PBEsol at r²SCAN's lattice run on wurtzite AlN (P63mc), interstitial N next to interstitial N, charge +2, Cs symmetry, local vibrational mode: the 2nd highest of 4, shared by the defect's N and N finished: harmonic vibrational frequency = 1338 cm^-1
HSE06 run on alpha-Al2O3, La_Al–O_i pair, lowest-energy configuration for each charge state (remark: not checked against measurements) finished: hydrostatic strain-induced shift in formation energy for charge state q = 0 at ΔV/V = -1.5% = 650 meV, hydrostatic strain-induced shift in formation energy for charge state q = 0 at ΔV/V = +1.5% = -633 meV, strain-induced shift in formation energy under -2% in-plane biaxial strain on (001), charge state q = 0 = 1808 meV, strain-induced shift in formation energy under +2% in-plane biaxial strain on (001), charge state q = 0 = -1684 meV, strain-induced shift in formation energy for the lowest-energy defect orientation, uniaxial stress along [100], -1% strain, q = 0 = 257 meV, strain-induced shift in formation energy for the lowest-energy defect orientation, uniaxial stress along [100], +1% strain, q = 0 = -355 meV
r2SCAN run on Mo(110)/BCC Ta(110) coincidence interface doped with Ar, solute coverage 1 atom per 0.63 nm², 9:8 coincidence cell, 19.5° rotation, Ta strained 1.1% and 1.1% (remark: not checked against measurements; an idealized interface, with no sites tried inside the Ta; an atom of the conductor has entered the other material) finished: ΔE_seg (free surface) for a solute moving from a bulk Mo substitutional site onto the Mo fracture surface, negative if bound = -9.65 eV
r2SCAN run on amorphous oxide of In and Zn in the atomic ratio 1:2, O atom (bonded to 1 In and 3 Zn at 1.93 to 2.22 Å), quenched structure 3, no defects (remark: such values missed their lab check; a learned potential made the glass) finished: electric quadrupole coupling constant C_Q of the O-17 nucleus = -1.70 MHz, asymmetry parameter of the nuclear quadrupole interaction = 0.48
ωB97M-V/SMD//B3LYP-D4 run on intermediate in the aqueous oxidation of the Ge-Ge bond of GeH2(OH)-GeH3 (a cluster model of germanium) by ClO⁻, 3 further explicit waters, etchant at 1 mol/L, multistep oxidation; at this point: adduct finished: Ge–Ge(leaving group) Wiberg bond index = 0.94, IAO-derived charge of the germanium center = 0.68 e, net atomic charge of the leaving Ge from IAO population analysis = 0.22 e
r2SCAN run on amorphous In-Ga-Zn-O (In:Ga:Zn = 1:2:1), O atom (bonded to 2 In and 1 Ga; 3.55 Å from the defect) at an O vacancy holding two H (charge 0; as two H on metals; the missing O was bonded to 2 Ga and 1 Zn; nearest metals Zn at 1.7 Å, Ga at 1.9 Å, Ga at 2.1 Å, Ga at 3.1 Å and Zn at 3.3 Å) (remark: not checked against measurements; a learned potential made the glass; with the core hole its sign may differ) finished: initial-state contribution to the O 1s binding energy shift from the average over O atoms in the defect-free film = -0.44 eV, initial-state O 1s core-level shift (CLS) from the same atom's binding energy in the pristine structure = -0.06 eV
rev-vdW-DF2 run on loss of one Cl atom from adsorbed CH3Cl to the Hf/N-terminated HfN(100) surface, leaving CH3* and Cl* (remark: not checked against measurements) finished: reaction energy at infinite separation of the adsorbed species = -2.78 eV
ωB97M-V/SMD//B3LYP-D4 with 12 explicit outer waters run on [Zr(OH)4(H2O)2](aq) + C4H7NO4 ⇌ [Zr(C4H5NO4)(OH)2(H2O)2](aq) + 2 H2O, ligand, in any protonation state: iminodiacetate (remark: not checked against measurements, and ωB97M-V/SMD's mean absolute error on binding constants is 2.5 log units) finished: logarithm of the equilibrium constant (log_10 K) at 25 °C = 11.4, ΔG° of reaction at 25 °C = -65.3 kJ/mol
rev-vdW-DF2 run on CH2CHCH2-precovered Ir(211) (2.2 CH2CHCH2 per nm²) with adsorbed Ir(CH2CHCH2)3, surface cell area 1.82 nm² finished: net Bader charge of the adsorbate = -0.40 e, Δφ on adsorption = -0.26 eV, maximum harmonic vibrational wavenumber of the adsorbate = 3121 cm^-1
HISS + one-dimensional multiphonon theory with HSE06 coupling run on 4H-SiC (P63mc), Cl on C's site next to vanadium (V, which isn't a vacancy) on Si's site, on the quasi-cubic site of C and the quasi-cubic site of Si, net spin 3 μB at charge +1 and 2 μB at charge 0 (remark: the spin is unsure; a lower electronic state was found; near or past the s-wave limit, so it only shows fast capture; such values missed their lab check badly, and real capture can be far faster) finished: electron capture cross-section σn at 300 K via direct multiphonon emission, defect charge q = +1 before capture = 1.5e-13 cm²
PBEsol run on Si(100)-(2×1)-H phase with all dimers doubly occupied as H–Si–Si–H, band of the C-C stretch of CH2 bonded to C and Si (mixed with the rock of CH3 bonded to C; wag of CH2 bonded to C and Si; the higher in wavenumber of 2 such; one mode per cell) at the reacting site after the step Si-H* + Si(nPr)Cl3 → Si-Si(nPr)Cl2* + HCl, cell area 1.2 nm² (remark: the product may have lower forms) finished: harmonic frequency = 1059 cm^-1
r²SCAN+rVV10//rev-vdW-DF2 run on SiHCl3 adsorbed on Ni/Si-terminated NiSi(111) precovered with 7.8 Ni per nm², 1.16 nm² cell (remark: the same calculation in rev-vdW-DF2 missed its lab check on clean surfaces; an adsorbed state may be short-lived; it may split as it lands; it binds differently on the clean surface) finished: change in adsorption energy relative to the clean surface (positive = weaker binding) = -1.50 eV